Simulation summary

With r²SCAN+rVV10, we obtain for a (1 1 1) slab of Cd4Na3S8V (P-4, No. 81) a surface energy per unit area of 0.45 J/m². Calculations on a (0 1 1) slab of CsK4BaMg8Ga8(NO)F48·2H2O (P1, No. 1) with r²SCAN yield a surface energy per unit area of 0.63 J/m². Calculations on a (11-23) slab of Fe3Ge4Ni (R3, No. 146) with r²SCAN yield a surface energy per unit area of 1.17 J/m². Calculations on the (11-20) surface of Fe3Ni17Ge4 (P-62m) with r²SCAN yield a surface energy per unit area of 1.73 J/m². Calculations on a (1 1 2) slab of Cr2GeInTi4 (P-4m2, No. 115) with r²SCAN yield a surface energy per unit area of 1.70 J/m². With r²SCAN, we obtain for a (0 2 1) slab of Cs4F10Mg3 (Cmce, No. 64) a surface energy per unit area of 0.43 J/m². With r²SCAN, we obtain for a (1 0 0) slab of Mn16Nb7Sn8Ta (F-43m, No. 216) a surface energy per unit area of 1.35 J/m². Calculations on the (101) surface of Mn4Co8Si2AsP (P4/mmm) with r²SCAN yield a surface energy per unit area of 2.05 J/m².